Calculated properties

Within r2SCAN+SOC, monoclinic KRb5Ag2Br4 (C2/m) (remark: doubtful) is found to have a directionally averaged hole effective mass (harmonic mean) of 1.600 m₀.

Mn2OsSi (F-43m) was studied in r²SCAN, where its magnetic moment equals 1.8 μB/atom.

Within LDA, orthorhombic FeCo5 (Cmmm) (remark: doubtful: it includes the strain energy of another functional's geometry) is found to have a heat of formation of 0.1 eV atom⁻¹.

TaCo4Au (F-43m) (spins ferromagnetic) was studied in GGA-PBEsol (remark: doubtful), where its magnetic moment equals 0.5 μB/atom.